amorphous HfO2 with 6.7×10¹⁴ OH/cm², reaction O-H* + Mo(PhEt)2 → O-Mo(PhEt)(PhEt·H)* (Mo(PhEt)2 = bis(ethylbenzene)molybdenum), 1.19 nm² periodic slab, gas held at 10 Pa by transition-state theory on optB88-vdW//r2SCAN+rVV10 (remark: r2SCAN+rVV10 missed its lab check on sticking probabilities; a lower path may exist; crowded by its periodic images; one patch of a glass that a learned potential made) → activation energy for reaction out of the adsorbed state from the Arrhenius equation at 250 °C 1.38 eV, log10 k_fwd (k_fwd in s⁻¹, adsorbed reactant) at 250 °C -1.4, log10 of the back-reaction rate constant in s⁻¹ at 250 °C 3.6, log10(forward TOF / s⁻¹) at 250 °C, without the back reaction -1.8